DFT results

HSE06 on r2SCAN geometries run on In2O3 (Ia-3) with Re on 3.12% of the In sites (9.5×10²⁰ cm⁻³), periodic array of neutral dopants, site beside 6 O, at the undoped r2SCAN lattice, site symmetry -3, no spin-orbit coupling (remark: not checked against measurements) finished: calculated mean energy of the majority-spin Re d level in the gap relative to the VBM = 1.33 eV, calculated bottom edge of the Re d level (majority spin) in the gap relative to the VBM = 1.21 eV, calculated top of the spin-majority Re d states within the gap relative to the valence band maximum = 1.38 eV, filling of the majority-spin Re d level in the gap = 100 %, percentage of the majority-spin Re d level in the gap residing on Re = 64 %